{"formula": "CdHgTe2", "sg": "P21/c", "xc": "rVV10", "lattice parameter a [Å]": 6.316, "b-axis length [Å]": 6.536, "unit-cell parameter c [Å]": 14.66, "theoretical density [g cm⁻³]": 6.886, "⟨dNN⟩ [Å]": 2.776, "β (conventional cell) [degrees]": 115.1}
{"formula": "skutterudite YRu4P12", "xc": "HISS", "density of states N(E) averaged over approximately EF ± 0.4 eV [states/eV per atom]": 0.131}
{"formula": "Y3Cu4Si2Ge2", "sg": "Cm", "xc": "SevenNet-0 (machine-learned potential)", "polycrystalline transverse sound velocity [km/s]": 2.461, "elastic Debye temperature θD [K]": 317.8}
{"formula": "Zr5TaRu8Ga2", "sg": "P2/m", "xc": "PET-OMat-S (machine-learned potential)", "V/N [Å³/atom]": 16.4}